Simulation summary

hydrogen-terminated silicon (110) with one Si-H bond per top-layer atom, etch step (*Si)(*SiH)SiCl2 + HCl(g) → (*Si)SiCl3 + *SiH2 (HCl breaking the Si-Si chain bond; once the site has reacted with 1 HCl), supercell cross-section 1.25 nm² by r2SCAN+rVV10 (remark: its k-points omit Γ, so the gap may be too wide) => vacuum-aligned HOMO level of the starting slab -5.55 eV, pre-reaction lowest unoccupied energy level of the slab with respect to vacuum -3.52 eV
amorphous SiO2 with 4.1 Si-CH3 per nm², etch step (*O)3Si(CH3) + HF(g) + NH3(g) → (*O)2SiF(CH3) + *OH + NH3(g) (HF breaking the Si-O back bond, with NH3 as the proton's relay), at the Si that starts bonded to O at 1.61, O at 1.64, O at 1.66 and C at 1.84 Å, whose 1.66 Å bond breaks, 1.45 nm² cell by r2SCAN+rVV10 (remark: one patch of a glass that a learned potential made; one site of one small amorphous model) => vacuum-aligned HOMO level of the starting slab -7.25 eV, pre-reaction lowest unoccupied energy level of the slab with respect to vacuum -1.11 eV